formula  case  theory  remark  result
cleavage of adsorbed CH3N into adsorbed CH3 and one N adatom on the (N,Ti)-terminated (100) face of TiN  -  harmonic transition-state theory on rev-vdW-DF2  this method missed its lab check on barriers  200 °C forward rate constant, log10(k/s⁻¹) -14.3; 300 °C forward rate constant, log10(k/s⁻¹) -9.6; 400 °C forward rate constant, log10(k/s⁻¹) -6.4; base-10 logarithm of the per-site reverse rate constant in s⁻¹ at 300 °C and unit coverages 0.2
amorphous WO3 with 4.1 OH per nm² (a model of tungsten's native oxide)  reaction O-H* + HfCl4 → O-HfCl3* + HCl at a full inhibitor layer of bis(dimethylamino)dimethylsilane (bound by SiMe2(NMe2)2 + 2 H* → SiC4H13N* + C2H7N; 2.0 per nm²), less one molecule per cell,, 1.46 nm² cell  r2SCAN+rVV10  not checked against measurements; one patch of a glass that a learned potential made  reaction energy to the adsorbed products, relative to the separated reactants -2.11 eV; reaction energy between isolated reactants and isolated products -1.66 eV
β-Si3N4  complex formed by H in an interstitial position and a substitutional Ti impurity at the Si site, charge -2, spin 1/2, about Cs symmetry, nucleus: N with 2 Si at 1.62 to 1.67 Å and 1 Ti at 1.98 Å, 1.98 Å from the atom with the most spin, mean of 2 alike  HSE  -  isotropic ¹⁴N hfcc -2.81 MHz; ¹⁴N anisotropic hyperfine constant b (A∥ = a + 2b) 1.32 MHz; ¹⁴N quadrupole coupling constant e²qQ/h 1.21 MHz; EFG asymmetry parameter η 0.57; site spin magnetisation (Voronoi-cell integration) 0.032 electrons; PAW-sphere s spin population of the atom -0.001 electrons
InAs  substitutional Li impurity at the In site, charge state -2  GGA-PBEsol  -  interatomic separation r(Li-As) for the 4 As atoms closest to Li 2.49 angstrom